optPBE-vdW gives the scandium titanium indium nitride ScTi2InN [No. 123] (remark: doubtful: the cell and its end members may not have kept one structure) a formation energy referenced to the Pm-3m phases of Ti3InN and Sc3InN of 23.04 meV per atom.